Compound, Case, Functional, Remark, Bader net atomic charge (NAC) of Hf [e], Overall QTAIM (Bader) charge of the ligands [e], Δz of the Hf atom (positive outward) [Å], Smallest bond length linking the hafnium atom to the surface [Å], Number of surface bonds retained by the Hf atom
amorphous HfO2 (6.7 F nm⁻²), "top Hf atom (originally bonded to 5 F and 1 O) carrying 2 OCH3 (the surface has 2 F fewer), 1.19 nm^2 surface supercell", r2SCAN+rVV10, "one patch of a glass that a learned potential made; the surface is metastable, as it has a lower form", 2.78, -1.31, 0.04, 1.98, 3
bare monoclinic HfO2(-111), "top Hf atom (originally bonded to 6 O) carrying 2 CH3COO (the surface has 2 H on its O atoms), 1.31 nm² cell", r2SCAN+rVV10, a state may be metastable, 2.75, -1.48, -0.01, 2.05, 5